{"formula": "In-Zn-O in the amorphous phase (In:Zn at. ratio 1:5)", "case": "H atom (neighbours Zn at 1.68 Å (which has 3 O), In at 2.19 Å (4 O); nearest O at 2.73 and 2.93 Å) at an O vacancy holding two H (charge 0; as two H on metals; the missing O was bonded to 2 In and 2 Zn; nearest metals Zn at 1.9 Å, In at 2.2 Å, In at 2.5 Å, Zn at 2.7 Å and Zn at 3.6 Å)", "xc": "LAK on r2SCAN geometries", "remark": "such values missed their lab check, which had only other elements; a learned potential made the glass", "²H quadrupolar coupling constant (C_Q) [MHz]": 0.049, "asymmetry parameter η of the electric field gradient tensor": 0.32}